Calculated properties

## tetragonal Cu3Sn [I4/mmm, tetragonal], point defect Li_Cu (site 2 of 2), 1 in 24
r2SCAN+rVV10 results
ΔE_sub: -0.53 eV

## orthorhombic CaVO3, point defect Bi_Ca, 1 in 8
r2SCAN results
ΔE_sub: 4.74 eV

## orthorhombic YAgZrS4 [Imma, orthorhombic], point defect Cl_S (next to 1 Ag, 2 Y and 1 Zr), 1 in 16
AM05 results
remark: doubtful: it includes the strain energy of another functional's geometry
ΔE_sub: -0.58 eV

## monoclinic K2SrThSe4 [P2/m, monoclinic], point defect La_Th, 1 in 4
SevenNet-0 (machine-learned potential) results
ΔE_sub: 0.25 eV

## MoSi2-type Au2Al, point defect In_Al, 1 in 9
r2SCAN+SOC results
remark: doubtful: it includes the strain energy of another functional's geometry
ΔE_sub: 0.86 eV

## A15 Mo3Ir, point defect Pt_Ir, 1 in 8
HSE06 results
ΔE_sub: 0.04 eV

## triclinic Cs2Al2As2O9 [P-1, triclinic], point defect Sn_As, 1 in 8
HSE06 results
remark: doubtful: two programs disagree under PBEsol
ΔE_sub: 2.73 eV

## tetragonal ScRh2NiB [P4/mmm, tetragonal], point defect Ru_Rh, 1 in 12
HSE06 results
remark: doubtful: it includes the strain energy of another functional's geometry
ΔE_sub: 0.97 eV

## X1-Lu2SiO5, point defect Ge_Si, 1 in 4
HSE06 results
ΔE_sub: 3.67 eV

## orthorhombic KTlSe3 [Cmc21, orthorhombic], point defect Sn_Tl, 1 in 8
HSE06 results
remark: doubtful: it includes the strain energy of another functional's geometry
ΔE_sub: 1.13 eV

## tetragonal MgIn2GeN4 [I-42m, tetragonal], point defect Cu_Mg, 1 in 5
HSE06 results
remark: doubtful: it includes the strain energy of another functional's geometry
ΔE_sub: 3.37 eV

## tetragonal Ag2CuPS4 [I-4, tetragonal], point defect As_P, 1 in 4
HSE06 results
remark: doubtful: it includes the strain energy of another functional's geometry
ΔE_sub: 0.90 eV

## TiAl2 [Cmmm], Sb substituting for Ti, 1 in 12
r2SCAN+SOC results
ΔE_sub: 3.01 eV

## CaF2-type Al2Pt, bismuth replacing aluminum, 1 in 16
vdW-DF3-opt2 results
ΔE_sub: 1.96 eV

## FeAl3Si2 [Pbcn], Zn substituting for Al (10-fold site), 1 in 12
rMS-RPBEl results
ΔE_sub: 0.35 eV

## W2Mo2S7Te [Pm], Br substituting for Te, 1 in 4
rVV10 results
ΔE_sub: 0.17 eV